Computed values

InGaZnO4 (amorphous, quench rate = 270 K/ps), Ga atom (bonded to 4 O; to 5 O without the defect; 3.56 Å from the defect) at interstitial H (charge +1; as a hydroxyl; nearest metals Ga at 2.4 Å, Zn at 2.5 Å, Ga at 3.2 Å, Ga at 3.3 Å and In at 3.4 Å) by LAK on r2SCAN geometries (remark: such values missed their lab check; a learned potential made the glass) → C_Q(⁷¹Ga) 21.1 MHz
amorphous multicomponent oxide with In, Ga and Zn cations in a mole ratio of 1:3:6, Ga atom (bonded to 4 O at 1.82 to 1.94 Å), defect-free, quenched sample 7 by r²SCAN (remark: such values missed their lab check; a learned potential made the glass) → C_Q(⁷¹Ga) 19.4 MHz, quadrupole asymmetry parameter η 0.38
indium gallium oxide (amorphous, 2 In per 1 Ga), Ga atom (bonded to 5 O; 3.75 Å from the defect) at an O vacancy holding one H (charge +1; as H on metal; the missing O was bonded to 4 In; nearest metals In at 2.2 Å, In at 2.2 Å, In at 2.4 Å, In at 2.6 Å and In at 3.6 Å) by r²SCAN (remark: such values missed their lab check; a learned potential made the glass) → C_Q(⁷¹Ga) 11.8 MHz, quadrupole asymmetry parameter η 0.56
amorphous In-Ga oxide (In:Ga = 1:5), Ga atom (neighbours O at 1.83, 1.86 and 1.87 Å; H at 1.58 Å; nearest metal Ga at 2.93 Å; 1.58 Å from the defect) at an O vacancy holding two H (charge 0; as two H on metals; the missing O was bonded to 3 Ga; nearest metals Ga at 1.9 Å, Ga at 2.0 Å, Ga at 2.1 Å, Ga at 3.7 Å and Ga at 3.9 Å) by r²SCAN (remark: such values missed their lab check; a learned potential made the glass) → C_Q(⁷¹Ga) -19.4 MHz, quadrupole asymmetry parameter η 0.16
amorphous In-Ga-Zn oxide (In:Ga:Zn = 5:1:6), Ga atom (bonded to 4 O; 2.89 Å from the defect) at interstitial H (charge +1; as a hydroxyl; nearest metals In at 2.6 Å, Zn at 2.7 Å, In at 2.8 Å, In at 2.8 Å and Ga at 2.9 Å) by r²SCAN (remark: such values missed their lab check; a learned potential made the glass; the sign means little, as η is near 1) → C_Q(⁷¹Ga) 11.2 MHz, quadrupole asymmetry parameter η 0.90
gallium zinc oxide (amorphous, 5 Ga per 1 Zn), Ga atom (bonded to 4 O; 3.88 Å from the defect) at an O vacancy with one H 4.0 Å away (charge +1; as H on metal; the missing O was bonded to 3 Ga; the metals nearest to the vacant site are Ga at 1.7 Å, Ga at 2.1 Å, Ga at 2.4 Å, Ga at 3.0 Å and Ga at 3.4 Å) by LAK on r2SCAN geometries (remark: such values missed their lab check; a learned potential made the glass; includes a lasting rearrangement of the glass) → C_Q(⁷¹Ga) -6.1 MHz
gallium zinc oxide (amorphous, 1 Ga per 5 Zn), Ga atom (bonded to 4 O; 1.84 Å from the defect) at an O vacancy (charge +2; the missing O was bonded to 1 Ga and 2 Zn; nearest metals Ga at 1.8 Å, Zn at 2.1 Å, Zn at 2.5 Å, Zn at 3.2 Å and Zn at 3.6 Å) by r²SCAN (remark: such values missed their lab check; a learned potential made the glass) → C_Q(⁷¹Ga) 19.4 MHz, quadrupole asymmetry parameter η 0.48
gallium zinc oxide (amorphous, 1 Ga per 2 Zn), Ga atom (with a share of the trapped electrons; neighbours O at 1.89, 1.93 and 1.96 Å; nearest metal Ga at 2.52 Å; 1.64 Å from the defect) at an O vacancy with one H 2.8 Å away (charge -1; as H on metal; the missing O was bonded to 3 Ga; the metals nearest to the vacant site are Ga at 1.5 Å, Ga at 1.6 Å, Ga at 2.5 Å, Zn at 3.3 Å and Zn at 3.7 Å) by HSE06 on r2SCAN geometries (remark: such values missed their lab check; a learned potential made the glass; metals trap two of the electrons, and in HSE06 such forms are almost never as stable as charge +1; the sign means little, as η is near 1) → C_Q(⁷¹Ga) -22.3 MHz, quadrupole asymmetry parameter η 0.99